Pt2LaGe2 (P4/nmm), r2SCAN structure
functional: LAK + Boltzmann transport with a constant relaxation time
remark: the same calculation in r2SCAN missed its lab check on Hall coefficients for a constant mean free path; so anisotropic that a polycrystal's value can lie far from the mean
ordinary weak-field Hall coefficient at 295 K (negative if electron-like) (field along a): 3.30 ×10⁻¹⁰ m³/C
ordinary weak-field Hall coefficient at 295 K (negative if electron-like) (field along c): -1.04 ×10⁻¹⁰ m³/C
ordinary weak-field Hall coefficient at 295 K (negative if electron-like) (averaged over directions): 1.86 ×10⁻¹⁰ m³/C

SrCd2 (Imma), r2SCAN structure, axes a < b < c
functional: LAK + Boltzmann transport with a constant mean free path
remark: the same calculation in r2SCAN missed its lab check
ordinary weak-field Hall coefficient at 295 K (negative if electron-like) (field along a): -2.91 ×10⁻¹⁰ m³/C
ordinary weak-field Hall coefficient at 295 K (negative if electron-like) (field along b): 1.63 ×10⁻¹⁰ m³/C
ordinary weak-field Hall coefficient at 295 K (negative if electron-like) (field along c): 1.29 ×10⁻¹⁰ m³/C
ordinary weak-field Hall coefficient at 295 K (negative if electron-like) (averaged over directions): 0.005 ×10⁻¹⁰ m³/C

Al2Pd (Fm-3m), r2SCAN structure
functional: PBEsol + Boltzmann transport with a constant mean free path
remark: the same calculation in r2SCAN missed its lab check
ordinary weak-field Hall coefficient at 295 K (negative if electron-like): 0.523 ×10⁻¹⁰ m³/C

In9Ni13 (C2/m), r2SCAN structure, axes b < c < a
functional: LAK + Boltzmann transport with a constant mean free path
remark: the same calculation in r2SCAN missed its lab check
ordinary weak-field Hall coefficient at 295 K (negative if electron-like) (averaged over directions): -0.826 ×10⁻¹⁰ m³/C

Mo3Cu2Se4 (P-1), r2SCAN structure, axes a < b < c
functional: PBEsol + Boltzmann transport with a constant mean free path
remark: the same calculation in r2SCAN missed its lab check; the mean Hall coefficient's sign depends on the scattering that is assumed; so anisotropic that a polycrystal's value can lie far from the mean
ordinary weak-field Hall coefficient at 295 K (negative if electron-like) (averaged over directions): 11.4 ×10⁻¹⁰ m³/C

LuNiGa (Pnma), r2SCAN structure, axes b < a < c
functional: PBEsol + Boltzmann transport with a constant mean free path
remark: the same calculation in r2SCAN missed its lab check; so anisotropic that a polycrystal's value can lie far from the mean
ordinary weak-field Hall coefficient at 295 K (negative if electron-like) (field along a): -1.93 ×10⁻¹⁰ m³/C
ordinary weak-field Hall coefficient at 295 K (negative if electron-like) (field along b): -1.63 ×10⁻¹⁰ m³/C
ordinary weak-field Hall coefficient at 295 K (negative if electron-like) (field along c): -0.601 ×10⁻¹⁰ m³/C
ordinary weak-field Hall coefficient at 295 K (negative if electron-like) (averaged over directions): -1.39 ×10⁻¹⁰ m³/C

Ga12PdLu4 (Im-3m), r2SCAN structure
functional: PBEsol + Boltzmann transport with a constant mean free path
remark: the same calculation in r2SCAN missed its lab check
ordinary weak-field Hall coefficient at 295 K (negative if electron-like): 7.13 ×10⁻¹⁰ m³/C

HfAg (P4/nmm), r2SCAN structure
functional: HSE06 + Boltzmann transport with a constant mean free path
remark: the same calculation in r2SCAN missed its lab check; a component's sign depends on the scattering that is assumed
ordinary weak-field Hall coefficient at 295 K (negative if electron-like) (field along a): 1.23 ×10⁻¹⁰ m³/C
ordinary weak-field Hall coefficient at 295 K (negative if electron-like) (field along c): 0.770 ×10⁻¹⁰ m³/C
ordinary weak-field Hall coefficient at 295 K (negative if electron-like) (averaged over directions): 1.08 ×10⁻¹⁰ m³/C

CsCu4S3 (P4/mmm), r2SCAN structure
functional: HSE06 + Boltzmann transport with a constant mean free path
remark: the same calculation in r2SCAN missed its lab check; so anisotropic that a polycrystal's value can lie far from the mean; numerically unsure, as it hardly conducts in one direction
ordinary weak-field Hall coefficient at 295 K (negative if electron-like) (field along a): 3.75 ×10⁻¹⁰ m³/C
ordinary weak-field Hall coefficient at 295 K (negative if electron-like) (field along c): 8.39 ×10⁻¹⁰ m³/C
ordinary weak-field Hall coefficient at 295 K (negative if electron-like) (averaged over directions): 5.30 ×10⁻¹⁰ m³/C

skutterudite Ru4SrSb12, r2SCAN structure
functional: HSE06 + Boltzmann transport with a constant relaxation time
remark: the same calculation in r2SCAN missed its lab check on Hall coefficients for a constant mean free path; may not be converged
ordinary weak-field Hall coefficient at 295 K (negative if electron-like): -1.37 ×10⁻¹⁰ m³/C

Cu2MgY2 (P4/mbm), r2SCAN structure
functional: HSE06 + Boltzmann transport with a constant relaxation time
remark: the same calculation in r2SCAN missed its lab check on Hall coefficients for a constant mean free path; the mean Hall coefficient's sign depends on the scattering that is assumed
ordinary weak-field Hall coefficient at 295 K (negative if electron-like) (field along a): 0.405 ×10⁻¹⁰ m³/C
ordinary weak-field Hall coefficient at 295 K (negative if electron-like) (field along c): 0.978 ×10⁻¹⁰ m³/C
ordinary weak-field Hall coefficient at 295 K (negative if electron-like) (averaged over directions): 0.596 ×10⁻¹⁰ m³/C

B2 AlPd, r2SCAN structure
functional: HSE06 + Boltzmann transport with a constant relaxation time
remark: the same calculation in r2SCAN missed its lab check on Hall coefficients for a constant mean free path
ordinary weak-field Hall coefficient at 295 K (negative if electron-like): 0.448 ×10⁻¹⁰ m³/C

RuScP (P-62m), r2SCAN structure
functional: HSE06 + Boltzmann transport with a constant relaxation time
remark: the same calculation in r2SCAN missed its lab check on Hall coefficients for a constant mean free path; so anisotropic that a polycrystal's value can lie far from the mean
ordinary weak-field Hall coefficient at 295 K (negative if electron-like) (field along a): -0.678 ×10⁻¹⁰ m³/C
ordinary weak-field Hall coefficient at 295 K (negative if electron-like) (field along c): 38.8 ×10⁻¹⁰ m³/C
ordinary weak-field Hall coefficient at 295 K (negative if electron-like) (averaged over directions): 12.5 ×10⁻¹⁰ m³/C

Be2Cu (Fd-3m), r2SCAN structure
functional: r²SCAN + Boltzmann transport with a constant mean free path
remark: this method missed its lab check; the mean Hall coefficient's sign depends on the scattering that is assumed; the bands' parts of the mean Hall coefficient nearly cancel, so unequal scattering could change even its sign
ordinary weak-field Hall coefficient at 295 K (negative if electron-like): 0.471 ×10⁻¹⁰ m³/C

InIrLi2 (F-43m), r2SCAN structure
functional: LAK + Boltzmann transport with a constant relaxation time
remark: the same calculation in r2SCAN missed its lab check on Hall coefficients for a constant mean free path; the mean Hall coefficient's sign depends on the scattering that is assumed
ordinary weak-field Hall coefficient at 295 K (negative if electron-like): 0.501 ×10⁻¹⁰ m³/C

SnCu4Sc (F-43m), r2SCAN structure
functional: HSE06 + Boltzmann transport with a constant mean free path
remark: the same calculation in r2SCAN missed its lab check; the lattice has imaginary phonons at 295 K in one or more functionals
ordinary weak-field Hall coefficient at 295 K (negative if electron-like): -2.22 ×10⁻¹⁰ m³/C

HgNa (Cmcm), r2SCAN structure, axes c < a < b
functional: PBEsol + Boltzmann transport with a constant relaxation time
remark: the same calculation in r2SCAN missed its lab check on Hall coefficients for a constant mean free path; so anisotropic that a polycrystal's value can lie far from the mean
ordinary weak-field Hall coefficient at 295 K (negative if electron-like) (field along a): -2.29 ×10⁻¹⁰ m³/C
ordinary weak-field Hall coefficient at 295 K (negative if electron-like) (field along b): -2.58 ×10⁻¹⁰ m³/C
ordinary weak-field Hall coefficient at 295 K (negative if electron-like) (field along c): -2.13 ×10⁻¹⁰ m³/C
ordinary weak-field Hall coefficient at 295 K (negative if electron-like) (averaged over directions): -2.33 ×10⁻¹⁰ m³/C

LaAg2Si2 (I4/mmm), r2SCAN structure
functional: r²SCAN + Boltzmann transport with a constant relaxation time
remark: this method missed its lab check on Hall coefficients for a constant mean free path
ordinary weak-field Hall coefficient at 295 K (negative if electron-like) (field along a): 2.16 ×10⁻¹⁰ m³/C
ordinary weak-field Hall coefficient at 295 K (negative if electron-like) (field along c): -0.043 ×10⁻¹⁰ m³/C
ordinary weak-field Hall coefficient at 295 K (negative if electron-like) (averaged over directions): 1.43 ×10⁻¹⁰ m³/C

B19′ CuZr, r2SCAN structure, axes a < b < c
functional: LAK + Boltzmann transport with a constant mean free path
remark: the same calculation in r2SCAN missed its lab check; the lattice has imaginary phonons at 295 K in one or more functionals; the mean Hall coefficient's sign depends on the scattering that is assumed
ordinary weak-field Hall coefficient at 295 K (negative if electron-like) (averaged over directions): 0.287 ×10⁻¹⁰ m³/C

sodium thallide (Cmcm), r2SCAN structure, axes c < b < a
functional: r²SCAN with spin–orbit coupling + Boltzmann transport with a constant mean free path
remark: the same calculation in r2SCAN missed its lab check; a component's sign depends on the scattering that is assumed; so anisotropic that a polycrystal's value can lie far from the mean
ordinary weak-field Hall coefficient at 295 K (negative if electron-like) (field along a): 6.64 ×10⁻¹⁰ m³/C
ordinary weak-field Hall coefficient at 295 K (negative if electron-like) (field along b): -4.79 ×10⁻¹⁰ m³/C
ordinary weak-field Hall coefficient at 295 K (negative if electron-like) (field along c): 2.18 ×10⁻¹⁰ m³/C
ordinary weak-field Hall coefficient at 295 K (negative if electron-like) (averaged over directions): 1.34 ×10⁻¹⁰ m³/C

cubic Pt3Zr
functional: RPBE + Boltzmann transport with electron-phonon scattering
remark: the same calculation in r2SCAN missed its lab check on Hall coefficients for a constant mean free path
ordinary weak-field Hall coefficient at 295 K (negative if electron-like): 38.7 ×10⁻¹⁰ m³/C
phonon-limited Hall mobility at 295 K: 320 cm²/(V s)

Lu3BC3 (Cmcm), r2SCAN structure, axes a < b < c
functional: r²SCAN + Boltzmann transport with a constant relaxation time
remark: this method missed its lab check on Hall coefficients for a constant mean free path
ordinary weak-field Hall coefficient at 295 K (negative if electron-like) (field along a): -17.0 ×10⁻¹⁰ m³/C
ordinary weak-field Hall coefficient at 295 K (negative if electron-like) (field along b): -13.6 ×10⁻¹⁰ m³/C
ordinary weak-field Hall coefficient at 295 K (negative if electron-like) (field along c): 28.8 ×10⁻¹⁰ m³/C
ordinary weak-field Hall coefficient at 295 K (negative if electron-like) (averaged over directions): -0.631 ×10⁻¹⁰ m³/C

zirconium monotelluride (P-6m2), r2SCAN structure
functional: LAK + Boltzmann transport with a constant relaxation time
remark: the same calculation in r2SCAN missed its lab check on Hall coefficients for a constant mean free path; its Fermi surface is small, so slight doping could change this greatly; a component's sign depends on the scattering that is assumed
ordinary weak-field Hall coefficient at 295 K (negative if electron-like) (field along a): 437 ×10⁻¹⁰ m³/C
ordinary weak-field Hall coefficient at 295 K (negative if electron-like) (field along c): 202 ×10⁻¹⁰ m³/C
ordinary weak-field Hall coefficient at 295 K (negative if electron-like) (averaged over directions): 359 ×10⁻¹⁰ m³/C

delta-Ni2Al3 (P-3m1), r2SCAN structure
functional: LAK + Boltzmann transport with a constant relaxation time
remark: the same calculation in r2SCAN missed its lab check on Hall coefficients for a constant mean free path
ordinary weak-field Hall coefficient at 295 K (negative if electron-like) (field along a): 3.08 ×10⁻¹⁰ m³/C
ordinary weak-field Hall coefficient at 295 K (negative if electron-like) (field along c): 4.09 ×10⁻¹⁰ m³/C
ordinary weak-field Hall coefficient at 295 K (negative if electron-like) (averaged over directions): 3.42 ×10⁻¹⁰ m³/C